{"compound": "ThRu₃C", "space_group": "No. 221", "method": "PBEsol", "resistivity at 300 K [μΩ cm]": 10.7}
{"compound": "Ti₂SiAsTe₂", "space_group": "No. 115", "method": "r²SCAN", "resistivity at 300 K [μΩ cm]": 19.1}
{"compound": "Heusler ScPd2Al", "space_group": "Fm-3m", "method": "r²SCAN", "resistivity at 300 K [μΩ cm]": 19.7}
{"compound": "Ti₂Ga₃", "space_group": "No. 83", "method": "r²SCAN", "resistivity at 300 K [μΩ cm]": 26.7}
{"compound": "TiBeSi", "space_group": "No. 187", "method": "r²SCAN", "resistivity at 300 K [μΩ cm]": 13.5}
{"compound": "Mg₂NiPdSb₂", "space_group": "No. 160", "method": "r²SCAN", "resistivity at 300 K [μΩ cm]": 11.3}
{"compound": "V5BeB3P3", "space_group": "P3m1", "method": "r²SCAN", "resistivity at 300 K [μΩ cm]": 25.8}
{"compound": "NaAlSn", "space_group": "No. 129", "method": "r²SCAN", "resistivity at 300 K [μΩ cm]": 81.4}
{"compound": "Li3PdH3", "space_group": "P4/nmm", "method": "r²SCAN", "resistivity at 300 K [μΩ cm]": 15.2}
{"compound": "CsZn₂Sb₂", "space_group": "No. 139", "method": "PBEsol", "resistivity at 300 K [μΩ cm]": 41.2}
{"compound": "Zr₃Ti₃PtBi₂", "space_group": "No. 189", "method": "PBEsol", "resistivity at 300 K [μΩ cm]": 104.7}
{"compound": "Ca2YbIn2H2", "space_group": "I4/mmm", "method": "PBEsol", "resistivity at 300 K [μΩ cm]": 29.1}